Simulation summary

Task: estimate the HSE06 result for Ba7Ir6O19 in C2/m.
Answer: calculated band gap 1.09 eV

Q: What does r2SCAN+rVV10 give for KCuCm2Se4 in Cmcm?
A: The Cm spin moment magnitude (with SOC) is 6.54 Bohr magnetons.